{"formula": "ZnSe (zinc selenide)", "sg": "F-43m, No. 216", "case": "Zn-site Mn at the (111) ISF, q = 0", "xc": "r2SCAN", "remark": "not checked against measurements", "E_seg at the site nearest the fault plane, negative for binding [eV]": -0.018, "Δγ per 1% of sites (dilute random solution estimate) [mJ/m²]": -0.3}
{"formula": "gas-phase reaction HF + SiH(OSiH3)3 → H2 + SiF(OSiH3)3", "case": "second reactant: a molecular model of a hydride; surface modeled: silica", "xc": "PW6B95-D3(BJ)//ωB97X-D3(BJ)", "remark": "not checked against measurements", "Δ_rH(298 K) [kJ/mol]": -144.8}
{"formula": "amorphous In2O3", "case": "In atom (bonded to 5 O at 2.06 to 2.22 Å) (the higher in coupling of 2 such), defect-free, quenched sample 3", "xc": "r2SCAN", "remark": "such values missed their lab check, which had only other elements; a learned potential made the glass", "C_Q(¹¹⁵In) [MHz]": 328, "electric field gradient asymmetry parameter": 0.43}
{"formula": "bare TiN(111), ending in Ti", "case": "etch step XeF2(g) → F (on 3 Ti) + XeF (near the surface, with no covalent bond to it) (XeF2 breaking its Xe-F bond), 0.93 nm² surface cell", "xc": "RPBE//r²SCAN+rVV10", "remark": "not checked against measurements; its electronic state is in doubt; r2SCAN+rVV10's magnetism here may be an artefact", "reaction energy referenced to the separated reactants [eV]": -4.40}